First-principles data

## ordered Mg0.25Cd0.75Te in P-43m, Sb substitutional on Te
r²SCAN+rVV10, against HSE06's band edges results
defect's acceptor level, above the valence-band top: 0.66 eV
defect's deepest level, from the nearer band edge: 0.66 eV
peak of the defect's emission: 0.98 eV
defect's classical barrier to capture: 0.66 eV

## Ir2Mg in P63/mmc, (20-21) surface
r²SCAN results
surface energy: 2.07 J/m²

## BaLaO6Ti2 in P4/mmm
r²SCAN results
remark: the magnetic order is undecided
largest atomic moment: 0.07 μB
magnetisation: 0.02 T
size of the spin polarisation at Fermi level: 4 %
lead of parallel spins over the best other order: 0.0 meV per magnetic atom

## titanium monotelluride (TiTe) in P63/mmc
r²SCAN results
formation energy: -0.76 eV per atom

## BiCaLaO6Sr in Pc, neutral missing Bi atom, in the bismuth-rich limit
r²SCAN results
formation energy: 8.86 eV

## 6H-perovskite Ba3Ir2LiO9
r²SCAN results
density: 7.58 g/cm³
energy above competing phases: -28 meV/atom
cohesive energy: 5.17 eV/atom

## La4RhAu3 in Pmm2
r²SCAN results
shear modulus: 17 GPa
Young's modulus: 48 GPa

## BiIn2P in I-42d
HSE06+D3 results
density: 6.52 g/cm³
energy above competing phases: 69 meV/atom

## inverse spinel magnesium gallate in Imma
HSE06 results
calculated least direct gap: 4.55 eV
density: 5.35 g/cm³
energy above competing phases: 6 meV/atom
experiment: MgGa2O4 (spinel, Fd-3m): density 5.317 g/cm³ (single crystal, X-ray density)

## ReW4 in Fmmm, (010) surface
r²SCAN results
work function: 4.95 eV

## ordered Mg0.8Zn0.2S in I-4m2
r²SCAN results
calculated band gap: 3.64 eV

## Zr5RuSb3 in P63/mcm
PBEsol results
magnetic moment: 0.00 μB per atom

## GePrZn in P63/mmc, (10-14) surface
RPBE results
adsorption energy of whole NH3 in RPBE: -0.68 eV

## As2Cl3Cs10IS8 in Cm
HSEsol results
volume: 40.3 Å³ per atom

## GaInO5Zn2 in P63/mmc, (10-10) surface
learned potential, on a structure that it relaxed and DFT didn't results
adsorption energy of H by a learned potential, on a structure that it relaxed and DFT didn't: 0.34 eV

## HoO4Sb in P-1, (102) surface
r²SCAN results
surface energy: 1.34 J/m²

## spinel zinc indate
the Wannier-Mott model (on r²SCAN's masses and permittivity) results
remark: by the Wannier-Mott model
calculated binding energy of the exciton that the optical gap counts: 0.15 eV

## B2O6PbSn in R-3
r²SCAN results
static dielectric constant: 14.4

## Al9Rh3Y2 in Cmcm
BEEF-vdW results
density: 5.13 g/cm³
states at Fermi level: 0.36 per eV per atom

## Ge16O56VY15 in Cm
r²SCAN results
density: 5.90 g/cm³
energy above competing phases: 7 meV/atom
cohesive energy: 6.08 eV/atom

## InOsO4 in P21/c
r²SCAN results
magnetic moment: 0.00 μB per atom

## GaNi6Si in P4/mmm, (112) surface
r²SCAN results
work function: 4.86 eV

## Zr7NbN8 in Fm-3m
r²SCAN results
volume: 11.9 Å³ per atom

## rubidium barium phosphate (RbBaPO4) in Pnma
HSE06 results
calculated band gap: 6.97 eV